Computed values

Task: estimate the DFT-r2SCAN result for VTiO4 in Cmmm.
Answer: DOS within ~0.4 eV of EF 0.376 states/eV per atom, near-EF spin polarization 99.68 % and maximum local spin moment 1.039 Bohr magnetons